Calculated properties

Calculations on gaseous RhCp(PF3) (name: (cyclopentadienyl)(trifluorophosphine)rhodium) with B2GP-PLYP-D3(BJ)//ωB97X-D3(BJ) (remark: a ground state's spin is unsure) yield a triplet energy relative to the singlet (without ZPE) of 0.24 eV.
Calculations on gaseous PBr2⁻ (singlet, anion of: phosphorus dibromide) with ωB97M-V//ωB97X-D3(BJ) yield a triplet energy relative to the singlet (without ZPE) of 0.43 eV.
With PBE0-D3(BJ)//ωB97X-D3(BJ), we obtain for gaseous RuOI⁺ (singlet, cation of: iodooxoruthenium) (remark: the triplet is spin-contaminated, so the true gap may differ much; a ground state's spin is unsure) a triplet energy relative to the singlet (without ZPE) of 0.14 eV.
Calculations on gaseous CuO⁻ (singlet, anion of: copper monoxide) with PBE0-D3(BJ)//ωB97X-D3(BJ) yield a triplet energy relative to the singlet (without ZPE) of 0.17 eV.
With PBE0-D3(BJ)//ωB97X-D3(BJ), we obtain for gaseous TaCl3(OtBu)⁻ (singlet, anion of: (tert-butoxo)trichlorotantalum) a triplet energy relative to the singlet (without ZPE) of 0.09 eV.
With ωB97M-V//ωB97X-D3(BJ), we obtain for gaseous RhCp(C2H4) (name: (cyclopentadienyl)(ethylene)rhodium) a triplet energy relative to the singlet (without ZPE) of 0.34 eV.
With PBE0-D3(BJ)//ωB97X-D3(BJ), we obtain for gaseous Ir(O2CH)2⁻ (singlet, anion of: bis(formato)iridium) (remark: a ground state's spin is unsure) a triplet energy relative to the singlet (without ZPE) of 0.03 eV.
Calculations on gaseous Fe(CO)2(NO)⁻ (singlet, anion of: dicarbonyl(nitrosyl)iron) with PBE0-D3(BJ)//ωB97X-D3(BJ) (remark: the triplet is spin-contaminated, so the true gap may differ much; a ground state's spin is unsure) yield a triplet energy relative to the singlet (without ZPE) of 0.20 eV.
Calculations on gaseous ZrCp2Me⁻ (singlet, anion of: bis(cyclopentadienyl)(methyl)zirconium) with B2GP-PLYP-D3(BJ)//ωB97X-D3(BJ) (remark: a ground state's spin is unsure) yield a triplet energy relative to the singlet (without ZPE) of 0.11 eV.
Calculations on gaseous WOS (name: oxosulfidotungsten) with r2SCAN-D4//ωB97X-D3(BJ) (remark: a ground state's spin is unsure) yield a triplet energy relative to the singlet (without ZPE) of -0.01 eV.
With PBE0-D3(BJ)//ωB97X-D3(BJ), we obtain for gaseous RuO2F⁻ (singlet, anion of: fluorodioxoruthenium) a triplet energy relative to the singlet (without ZPE) of 0.13 eV.
Calculations on gaseous MoO(Me-amd)⁺ (singlet, cation of: (N,N'-dimethylacetamidinato)oxomolybdenum) with ωB97M-V//ωB97X-D3(BJ) yield a triplet energy relative to the singlet (without ZPE) of 0.19 eV.
With ωB97M-V//ωB97X-D3(BJ), we obtain for gaseous Ir(Me-amd) (name: (N,N'-dimethylacetamidinato)iridium) a triplet energy relative to the singlet (without ZPE) of 0.27 eV.
Calculations on gaseous OsOCl2 (name: dichlorooxoosmium) with r2SCAN-D4//ωB97X-D3(BJ) yield a triplet energy relative to the singlet (without ZPE) of 0.12 eV.
Calculations on gaseous C6F5⁺ (singlet, cation of: pentafluorophenyl radical) with r2SCAN-D4//ωB97X-D3(BJ) (remark: a ground state's spin is unsure) yield a triplet energy relative to the singlet (without ZPE) of 0.02 eV.
Calculations on gaseous IrFCl3⁺ (singlet, cation of: trichlorofluoroiridium) with B2GP-PLYP-D3(BJ)//ωB97X-D3(BJ) yield a triplet energy relative to the singlet (without ZPE) of 0.29 eV.
Calculations on gaseous LaBr2⁻ (singlet, anion of: lanthanum dibromide) with B2GP-PLYP-D3(BJ)//ωB97X-D3(BJ) yield a triplet energy relative to the singlet (without ZPE) of 0.28 eV.
Calculations on gaseous Ir(C2H4)2⁺ (singlet, cation of: bis(ethylene)iridium) with PBE0-D3(BJ)//ωB97X-D3(BJ) (remark: a ground state's spin is unsure; the ion may have a lower form) yield a triplet energy relative to the singlet (without ZPE) of 0.27 eV.
Calculations on gaseous RuBr4 (name: ruthenium tetrabromide) with B2GP-PLYP-D3(BJ)//ωB97X-D3(BJ) yield a triplet energy relative to the singlet (without ZPE) of 0.41 eV and a relative electronic energy of the quintet (singlet = 0) of 0.40 eV.
With r2SCAN-D4//ωB97X-D3(BJ), we obtain for gaseous Rh(PF3)2⁺ (singlet, cation of: bis(trifluorophosphine)rhodium) a triplet energy relative to the singlet (without ZPE) of 0.62 eV.
Calculations on gaseous RuH3⁻ (singlet, anion of: ruthenium trihydride) with B2GP-PLYP-D3(BJ)//ωB97X-D3(BJ) (remark: a ground state's spin is unsure) yield a triplet energy relative to the singlet (without ZPE) of 0.15 eV and a relative electronic energy of the quintet (singlet = 0) of 0.67 eV.
With r2SCAN-D4//ωB97X-D3(BJ), we obtain for gaseous P(vinyl) (name: vinylphosphorus) a triplet energy relative to the singlet (without ZPE) of 0.18 eV.
With ωB97M-V//ωB97X-D3(BJ), we obtain for gaseous MoO(OMe)2 (name: dimethoxooxomolybdenum) (remark: a ground state's spin is unsure) a triplet energy relative to the singlet (without ZPE) of 0.09 eV.
Calculations on gaseous TaCl3(OH)⁻ (singlet, anion of: trichloro(hydroxo)tantalum) with r2SCAN-D4//ωB97X-D3(BJ) yield a triplet energy relative to the singlet (without ZPE) of 0.15 eV.
Calculations on gaseous RuEt(CO)⁺ (singlet, rearranged, cation of: carbonyl(ethyl)ruthenium) with ωB97M-V//ωB97X-D3(BJ) (remark: a ground state's spin is unsure) yield a triplet energy relative to the singlet (without ZPE) of 0.10 eV.
With r2SCAN-D4//ωB97X-D3(BJ), we obtain for gaseous SbF2⁻ (singlet, anion of: antimony difluoride) a triplet energy relative to the singlet (without ZPE) of 0.15 eV.
Calculations on gaseous LaCp2⁻ (singlet, anion of: bis(cyclopentadienyl)lanthanum) with PBE0-D3(BJ)//ωB97X-D3(BJ) (remark: a ground state's spin is unsure) yield a triplet energy relative to the singlet (without ZPE) of 0.02 eV.
With r2SCAN-D4//ωB97X-D3(BJ), we obtain for gaseous Ta(NtBu)H (name: (tert-butylimido)hydridotantalum) (remark: a ground state's spin is unsure; lacks the spin-orbit correction) a triplet energy relative to the singlet (without ZPE) of -0.01 eV.
With r2SCAN-D4//ωB97X-D3(BJ), we obtain for gaseous Ru(CO)(CNMe) (name: carbonyl(methyl isocyanide)ruthenium) (remark: a ground state's spin is unsure) a triplet energy relative to the singlet (without ZPE) of 0.15 eV.
With ωB97M-V//ωB97X-D3(BJ), we obtain for gaseous Hf(NH2)⁺ (singlet, cation of: amidohafnium) (remark: spin-contaminated) a triplet energy relative to the singlet (without ZPE) of 0.55 eV.
With B2GP-PLYP-D3(BJ)//ωB97X-D3(BJ), we obtain for gaseous LaCl2⁻ (singlet, anion of: lanthanum dichloride) a triplet energy relative to the singlet (without ZPE) of 0.32 eV.
With ωB97M-V//ωB97X-D3(BJ), we obtain for gaseous HfCp2Br⁻ (singlet, anion of: bromobis(cyclopentadienyl)hafnium) a triplet energy relative to the singlet (without ZPE) of 0.19 eV.